LaBC (I4mm), (1 0 0) surface, 6.0-Å-thick slab by GGA-PBEsol → surface energy σ 1.3 J/m^2